Calculated properties

- unsupported 6-cation-layer Hf<sub>0.5</sub>Zr<sub>0.5</sub>O<sub>2</sub> (101) slab cleaved from the tetragonal P42/nmc phase, indexed on a 3.6 × 3.6 × 5.2 Å cell, Hf and Zr in alternate planes, with 2 H2O taken up on each face, doped with 1 Sr for Hf and 1 O vacancy per 45 Å² cell, dopants in the second cation layer at the face with the higher vacuum level before doping: r2SCAN+rVV10 (remark: not checked against measurements; includes a lasting rearrangement of the host) average ECN of Sr 7.0, mean strontium bond length ⟨d⟩ 2.478 Å, average Bader charge on the strontium atoms 1.60 e, min. V_O–Sr spacing 3.76 Å, mean bond-vector change far from the dopant atoms 0.05 Å